SevenNet-0 (machine-learned potential) predicts that a neutral In vacancy in Mg2InN (R-3m) (28-atom cell, from the pure elements) has a defect formation energy of 0.09 eV.
MVS gives In2Sb2Se3Te3 (C2/m) a calculated electronic band gap of 0.00 eV.